Compound & Case & Functional & Remark & Result \\
\hline
clean RuAl(110) slab & Cl atom (bonded to Sn) of intact adsorbed SnCl4, coverage 1.00 per nm² & r2SCAN ΔSCF on r2SCAN+rVV10 geometries & not checked against measurements; partly dissociated, with a bond stretched by over 18%; at best metastable, as a reacted form is lower & initial-state contribution to the Cl 2p3/2 core-level shift relative to Cl bonded to Sn in gas-phase SnCl$_4$, with the work function of the adsorbate-free surface added -1.31 eV \\
bare Cu(111) slab & Cl atom (bonded to Hf) of intact adsorbed HfCp2Cl2, coverage 1.14 per nm² & r2SCAN ΔSCF on r2SCAN+rVV10 geometries & not checked against measurements & initial-state part of the Cl 2p3/2 shift (relative to Cl bonded to Hf in gaseous HfCp2Cl2, after adding the adsorbate-free surface's work function) 1.01 eV \\
Si(111) slab with every first-layer Si terminated by a single OH & Cl atom (in ClMoO2; bonded to Mo) of the adsorbed product of the step O-H* + MoO2Cl2 → O-MoO2Cl* + HCl, coverage 0.87 per nm² & r2SCAN ΔSCF on r2SCAN+rVV10 geometries & not checked against measurements; an idealized termination; the product may have lower forms & initial-state component of the Cl 2p3/2 binding energy shift with respect to Cl bound to Mo in gaseous MoO$_2$Cl$_2$ -0.65 eV \\